Simulation summary

Compound & Space group & Case & Functional & Remark & Result \\
\hline
(11$\bar{2}$0) hexagonal Ge1 Ru1 Ta1 surface & P$\bar{6}$m2, No. 187 & 10.6-Å-thick slab & GAM & - & density of states within about 0.2 eV of the Fermi level 0.893 states/eV per atom \\
(110) tetragonal N2 Sc1 Y1 surface & I4$_1$/amd, No. 141 & 16.6-Å-thick slab & PBEsol & - & electron affinity 2.73 eV \\
Al3 Ni1 Ti2 & - & thin film exposing the (10$\bar{1}$0) face, thickness ≈ 9 Å, indices referred to the ordered cell, Cu substituted for the outermost Al & r2SCAN & - & density of states within about 0.2 eV of the Fermi level 0.671 states/eV per atom; spin polarisation near the Fermi level 2.31 %; largest spin moment on one atom 0.960 μB \\
ZnGaNO & Pmc21 & (010) surface, 16.7 Å film & HSE06 & - & ionization potential 6.41 eV \\
permingeatite (Cu$_3$SbSe$_4$) & - & Nb-for-Sb substitution, on 1 of 4 sublattice sites & r2SCAN & - & lattice constant a 5.650 Å; lattice constant c 11.23 Å; mean distance from the doped site to its 4 nearest neighbours 2.451 Å; change in volume per atom -1.017 % \\
Pb3CdS2Se2 & R-3m & (11-20) surface, 8.3 Å film & PBEsol & - & computed band gap 1.32 eV \\
tetragonal Co1 Ir2 Mn1 & I$\bar{4}$m2, No. 119 & - & mBEEF & doubtful: it includes the strain energy of another functional's geometry & formation energy -0.09 eV per atom \\
(100) tetragonal N2 Sb1 U2 surface & I4/mmm, No. 139 & 5.7-Å-thick slab & r2SCAN & - & work function 2.98 eV \\